DFT results

YTeH (#12) was studied in rVV10, where its ⟨d⟩ from the Y site to its 4 NNs equals 3.222 Å.
Within DFT-HSE06, YAlPAs (#9) is found to have a ⟨d⟩ from the Y site to its 4 NNs of 2.854 Å.
YScAu2O6 (#10) was studied in DFT-r2SCAN, where its ⟨d⟩ from the Y site to its 4 NNs equals 2.162 Å.